DFT results

Pb2VMo2Se10 (space group P-3m1, trigonal), in the unit cell of Sn2VMo2Se10 | r²SCAN+rVV10 | density of states within about 0.4 eV of the Fermi energy 0.743 states/eV per atom | spin polarization near the Fermi level 19.08 % | largest atomic spin magnetic moment 1.590 Bohr magnetons
ZrTi3B2 (space group P-1, triclinic) | HISS | density of states within about 0.4 eV of the Fermi energy 0.401 states/eV per atom
ScAl2SiNO (space group R-3m, rhombohedral) | r2SCAN meta-GGA | density of states within about 0.4 eV of the Fermi energy 0.463 states/eV per atom
Mn8Co10NiPd (space group I4/mmm, tetragonal), at 5 GPa | r2SCAN meta-GGA | density of states within about 0.4 eV of the Fermi energy 0.836 states/eV per atom | spin polarization near the Fermi level 29.73 % | largest atomic spin magnetic moment 2.977 Bohr magnetons
β-TiCu3 | DFT (PBEsol) | density of states within about 0.4 eV of the Fermi energy 0.593 states/eV per atom
CGe8Si3 (space group P3m1) | SCAN | density of states within about 0.4 eV of the Fermi energy 0.086 states/eV per atom
Ca4Co3Ir3Pb2 (space group R-3m, rhombohedral), +1% equibiaxial strain in (0001) | vdW-DF | density of states within about 0.4 eV of the Fermi energy 1.005 states/eV per atom | spin polarization near the Fermi level -37.90 % | largest atomic spin magnetic moment 1.373 Bohr magnetons
Ti7W5 (space group Cmmm), +1.5% biaxial strain in the (001) plane | DFT (PBEsol) | density of states within about 0.4 eV of the Fermi energy 1.399 states/eV per atom | strain energy 5.288 meV atom⁻¹ | mean in-plane stress (negative in compression) 3.666 GPa
Nb2Ti3S2Se8 (space group P3m1, trigonal) | r²SCAN+rVV10 | density of states within about 0.4 eV of the Fermi energy 0.400 states/eV per atom
Ti2Ir2CoCuAl2 (space group P-4m2, tetragonal), ↑↑↓ spin order | DFT-LDA | density of states within about 0.4 eV of the Fermi energy 0.643 states/eV per atom | spin polarization near the Fermi level 2.87 % | largest atomic spin magnetic moment 0.761 Bohr magnetons | total energy relative to the calculation initialised with parallel magnetic moments 8.966 meV per Co atom
WFeB2 (space group Pnma, orthorhombic), +2% axial strain in the [001] direction | r2SCAN meta-GGA | density of states within about 0.4 eV of the Fermi energy 0.457 states/eV per atom | strain energy 3.466 meV atom⁻¹ | axial stress under uniaxial loading (tensile positive) 5.769 GPa
Pb7SiC4 (space group P3m1, trigonal), at 2 GPa | MS-PBEl | density of states within about 0.4 eV of the Fermi energy 0.306 states/eV per atom
Co3NiIn12 (space group Amm2, orthorhombic) | SG4 | density of states within about 0.4 eV of the Fermi energy 0.466 states/eV per atom
HgGaC4N4S4 (space group I-4, tetragonal) | MS-B86bl | density of states within about 0.4 eV of the Fermi energy 0.196 states/eV per atom
W3GaC2 (space group P63/mmc, hexagonal) | SCAN | density of states within about 0.4 eV of the Fermi energy 0.583 states/eV per atom
Sr3Au2Sn3Pb (space group P-1, triclinic), ordered, space group P1, 0% unlike pairs | optB88-vdW | density of states within about 0.4 eV of the Fermi energy 0.402 states/eV per atom
TaRe3S5Te3 (space group P3m1) | DFT-LDA | density of states within about 0.4 eV of the Fermi energy 0.705 states/eV per atom
LuMoO4 (space group I41/amd, tetragonal) | DFT (PBEsol) | density of states within about 0.4 eV of the Fermi energy 0.515 states/eV per atom | spin polarization near the Fermi level 63.40 % | largest atomic spin magnetic moment 0.365 Bohr magnetons
Zr12Al5GaN6 (space group P-62m) | r2SCAN meta-GGA | density of states within about 0.4 eV of the Fermi energy 0.365 states/eV per atom
SrCa2Cr3Ni3P6 (space group F222, orthorhombic), at 6 GPa | M06-SX | density of states within about 0.4 eV of the Fermi energy 0.242 states/eV per atom
BaSrCaFeSe6 (space group P42/mmc, tetragonal) | DFT (PBEsol) | density of states within about 0.4 eV of the Fermi energy 0.799 states/eV per atom | spin polarization near the Fermi level -37.36 % | largest atomic spin magnetic moment 1.857 Bohr magnetons
Mn2FePd9 (space group P-3m1, trigonal) | HSE06 hybrid DFT | density of states within about 0.4 eV of the Fermi energy 0.476 states/eV per atom | spin polarization near the Fermi level -49.73 % | largest atomic spin magnetic moment 4.441 Bohr magnetons
Zr8C4O (space group P-4m2, tetragonal), (001) in-plane biaxial strain of +1.5%, no out-of-plane cell relaxation | DFT (PBEsol) | density of states within about 0.4 eV of the Fermi energy 0.562 states/eV per atom | strain energy 9.127 meV atom⁻¹ | mean in-plane stress (negative in compression) 6.308 GPa
Zr4NO (space group I41md, tetragonal), -2% axial strain in the [001] direction | DFT-LDA (remark: doubtful: the average over energy may be far from the value at the Fermi level itself, and can even change the other way) | density of states within about 0.4 eV of the Fermi energy 0.511 states/eV per atom